First-principles data

Compound & Case & Theory & Remark & Result \\
\hline
Ga$_{2}$O$_{3}$ with an amorphous structure & Ga atom (bonded to 4 O; 3.31 Å from the defect) at an O vacancy (charge +2; the missing O was bonded to 3 Ga; nearest metals Ga at 2.3 Å, Ga at 2.3 Å, Ga at 2.5 Å, Ga at 3.1 Å and Ga at 3.1 Å) & LAK on r2SCAN geometries & such values missed their lab check; a learned potential made the glass & ⁷¹Ga quadrupolar coupling constant C_Q 29.1 MHz \\
amorphous In-Ga oxide (In:Ga = 1:5) & Ga atom (bonded to 5 O at 1.93 to 1.95 Å), defect-free, quenched sample 4 & r²SCAN & such values missed their lab check; a learned potential made the glass & ⁷¹Ga quadrupolar coupling constant C_Q 22.5 MHz; quadrupolar asymmetry 0.22 \\